Task: estimate the transition-state theory on RPBE with r2SCAN+rVV10's prefactor result for an isolated Mg adatom on Ta(110) (remark: the same calculation in r2SCAN+rVV10 missed its lab check on barriers).
Answer: rate per path of hopping in the easiest direction (25 °C) 2.9e+10 s⁻¹ and rate per path of hopping in the easiest direction (100 °C) 6.5e+10 s⁻¹

Task: estimate the r2SCAN+rVV10 result for a single Sn atom adsorbed at a close-packed step of Rh(100) (remark: this method missed its lab check on metal adatoms; the program warned about an electronic state; the slab's magnetism may be an artefact).
Answer: adsorption energy at the step's foot, from the free atom (negative if bound) -6.020 eV

Task: estimate the PBE0-D4//rev-vdW-DF2 result for solid Gd(C2H12B2N)3(thf) (C2H12B2N has SMILES [BH3-][N+]([BH3-])(C)C) (molecular crystal, space group Pca21, 8 formula units per primitive cell, an ordered model of a disordered crystal) (remark: the same calculation in rev-vdW-DF2 missed its lab check on differences between like compounds).
Answer: static sublimation energy (no vibrations) 116.1 kJ/mol, sublimation enthalpy at 298 K (estimated as the static energy minus 2RT) 111.1 kJ/mol and D4 dispersion part of the static sublimation energy 121.6 kJ/mol

Q: What does HSE06 on r2SCAN geometries give for an O atom (bonded to 4 Zn; 3.35 Å from the defect) at an O vacancy holding one H (charge +1; as H on metal; the missing O was bonded to 4 Zn; nearest metals Zn at 1.6 Å, Zn at 2.0 Å, Zn at 2.1 Å, Zn at 2.9 Å and Zn at 3.5 Å) in a-GaZnO (Ga:Zn = 1:5) (remark: such values missed their lab check; a learned potential made the glass)?
A: The quadrupole coupling C_Q of ¹⁷O is -1.82 MHz.

Q: What does LC-ωPBE-D3(BJ)/SMD//B3LYP-D4 give for the wet-etch step in which aqueous OH⁻ breaks the Ge-Si bond of the SiGe cluster model GeH₂(SiH₃)-SiH₃ (no explicit water beyond the model, etchant concentration 1 mol·L⁻¹, direct mechanism, no adduct formed) (remark: this method missed its lab check; no saddle was found, so a constrained structure stands in for it; with so few waters the separated reactants lie too high, so the etchant seems too reactive)?
A: The Gibbs energy of the first transition state relative to the separated reactants (Ge-O forms and Ge-Si breaks, 25 °C) is 85.0 kJ/mol.

Q: What does DFT (r2SCAN) give for a Sc_Al center in α-aluminum oxide in R-3c, No. 167 (defect charge -1, spin magnetic moment 1 μB)?
A: The on-site force constant of Sc (softest direction) is 13.6 eV/Å², the on-site force constant of Sc (intermediate direction) is 24.0 eV/Å² and the on-site force constant of Sc (stiffest direction) is 24.0 eV/Å².

Task: estimate the RPBE result for Zr diffusion along the coincidence interface of Cu(001) with TiN(001) (13:9 surface unit cells, twist angle 33.7°, in-plane strain in TiN of 1.5% and 1.5%) (remark: the same calculation in r2SCAN missed its lab check; an idealized interface).
Answer: activation energy including any defect formation (along [110]) 1.60 eV and activation energy including any defect formation (along [-110]) 1.60 eV

Task: estimate the rev-vdW-DF2 result for Ru(CH2CHCHCH2)(PhEt) adsorbed on Ru(10-15) precovered with 5.9 NH per nm² (1.69 nm² cell, PhEt: ethylbenzene) (remark: this method missed its lab check on clean surfaces; the layer rearranges into a higher form than its reference, and a lower one may exist; the search may have missed a lower arrangement of the layer).
Answer: adsorption energy (negative if bound) -2.88 eV and change in adsorption energy from the clean surface (positive if weaker) 1.64 eV

Task: estimate the r2SCAN+rVV10 result for the reaction HF(g) → HF(surface, split or whole) on rearranged fluorinated wurtzite ZnO(10-10) with surface F, after HF adsorption to a coverage of 1.5 nm⁻² (1.34 nm² surface cell) (remark: not checked against measurements; a rebuilt layer, which a real surface needn't reach).
Answer: mean reaction energy (from zero up to this coverage) -0.93 eV and mean reaction energy (from 0.7 per nm² up to this coverage) -0.96 eV

Task: estimate the hybrid DFT (HSE06) result for an O vacancy with added 2 F near the interface of SiO2 on the polar faces of 4H-SiC (depth 2.6 Å in a-SiO₂ from interface 1, on Si-face 4H-SiC (0001)) (remark: one site in one model; not checked against measurements).
Answer: binding energy (positive if bound) relative to 2 separate atoms of interstitial F 3.2 Å into the amorphous SiO2 (Fermi level at the VBM of 4H-SiC) 7.66 eV, binding energy (positive if bound) relative to 2 separate atoms of interstitial F 3.2 Å into the amorphous SiO2 (Fermi level at mid-gap of 4H-SiC) 6.13 eV and binding energy (positive if bound) relative to 2 separate atoms of interstitial F 3.2 Å into the amorphous SiO2 (Fermi level at the CBM of 4H-SiC) 3.00 eV

Q: What does DFT (PBEsol) give for a 4-atom Fe nanocluster on a single-layer 1T-HfS₂ nanosheet (best structure from the search, no reaction with the substrate) (remark: the same calculation in r2SCAN+rVV10 missed its lab check; rests on an intact structure that is metastable against reacting with the surface)?
A: The energy to split into adsorbed clusters of 2 and 2 atoms is 0.91 eV.

Task: estimate the HSE06 on r2SCAN geometries result for an O atom (bonded to 3 In; 3.24 Å from the defect) at an O vacancy holding one H (charge +1; as H on metal; the missing O was bonded to 3 In and 1 Ga; nearest metals In at 2.1 Å, In at 2.1 Å, Ga at 2.4 Å, In at 2.6 Å and In at 3.6 Å) in a-InGaO (In:Ga = 3:1) (remark: such values missed their lab check; a learned potential made the glass).
Answer: quadrupole coupling C_Q of ¹⁷O 5.26 MHz

Task: estimate the hybrid DFT (HSE06) result for a Fe_Ga center in ordered Ga₀.₇₅Al₀.₂₅P in P-43m, No. 215 (ordered alloy) (remark: less sure for a partly filled d or f shell; this method missed its lab check).
Answer: transition level above valence band (0/-1) 0.77 eV and transition level below conduction band (0/-1) 1.52 eV

Q: What does rev-vdW-DF2 give for an ordered monolayer of the carboxylic acid C19H38O2 (R-COOH → RCOO* + ½ H2, R = octadecyl) on bare WC(0001), ending in W (surface density 4.55 molecules per nm², 1 in each cell) (remark: not checked against measurements)?
A: The work function of the uncoated surface is 5.14 eV.

Task: estimate the r2SCAN+rVV10 result for wurtzite GaN co-doped with Be (25% of cation sites) and Ge (25% of cation sites) (0 GPa, Ga₂₄Be₁₂Ge₁₂N₄₈ quasirandom supercell, single configuration).
Answer: effective coordination number of Ga 3.9, mean bond length of Ga 1.929 Å, effective coordination number of Be 3.8, mean bond length of Be 1.794 Å, effective coordination number of Ge 3.9 and mean bond length of Ge 1.867 Å

Q: What does r2SCAN+rVV10 give for a shorted parallel-plate capacitor made of (0001)-oriented WZ Al₀.₆₇Sc₀.₃₃N and (111)-oriented, titanium-terminated TiN electrodes (8 cation planes thick, ordered alloy with zigzag chains of the rarer cation, rock-salt TiN strained to fit the film, abrupt single-domain model, polarized from bottom to top, with one added N atom in the layer of cation plane 4 from the bottom, one per 55 Å², neutral cell, planes counted from the interface that the polarization points away from) (remark: not checked against measurements; the electrode is strained by up to 5.6%)?
A: The mean cation Bader charge in cation plane 7 is 2.23 e and the mean cation Bader charge in cation plane 8 is 1.78 e.